DFT results

HSE06 hybrid DFT predicts that P on Si's site with added H near the HfO2/SiO2/Si0.75Ge0.25(001) interface, with Si0.75Ge0.25 strained to Si (depth 7.3 Å in Si0.75Ge0.25 from interface 1, upper Si0.75Ge0.25(001)/SiO2 interface) (remark: one site in one model; shallow levels aren't counted; the passivant doesn't stay bonded at the defect; its depth differs with its charge) has a preferred charge state in the p-type limit (Fermi level at the Si0.75Ge0.25 VBM) of 2 e and a stable defect charge state at E_F = E_C of Si0.75Ge0.25 of 0.00 e.
HISS predicts that a Ge vacancy near the SiO2/strained Si0.75Ge0.25(110) interface (in-plane lattice parameter of Si) (d = 2.6 Å from interface 2 into Si0.75Ge0.25, NN: 4 Si) (remark: one site in one model; shallow levels aren't counted; includes a wider rearrangement of the stack; the defect moves or rebonds away from this site) has a preferred charge state in the p-type limit (Fermi level at the Si0.75Ge0.25 VBM) of 0.00 e and a stable defect charge state at E_F = E_C of Si0.75Ge0.25 of -1 e.